Simulation summary

formula	case	method	remark	result
free-standing (010) slab of polar orthorhombic (Pca21) HfO2 with 6 cation layers	polar axis: c, adsorbed HCl: 2 per face, cell area: 26 Å²	HSE06 on r²SCAN+rVV10 geometries	not checked against measurements; sensitive to the arrangement of H	absolute vacuum-level difference between the two surfaces 0.00 eV; IP − IP_bare (each from the bulk valence band edge and averaged over both faces) 0.95 eV
vacuum-separated ZrO2 (100) slab containing 6 cation planes and constructed from the antipolar orthorhombic structure (space group Pbca)	H2O adsorbed on both surfaces at 2 per 27 Å² each, indexed to lattice parameters 10.1, 5.3 and 5.1 Å	LDA on r²SCAN+rVV10 geometries	not checked against measurements; sensitive to the arrangement of H	absolute vacuum-level difference between the two surfaces 0.00 eV
freestanding Hf0.5Zr0.5O2 membrane with (111) faces and 5 cation layers, derived from the monoclinic P21/c polymorph	hafnium and zirconium occupying alternate planes, 5 H2O added to each face of the 49 Å² cell	r²SCAN+rVV10	not checked against measurements; some molecules are loosely bound and turn easily; sensitive to the arrangement of H	absolute vacuum-level difference between the two surfaces 0.09 eV; IP − IP_bare (each from the bulk valence band edge and averaged over both faces) -1.85 eV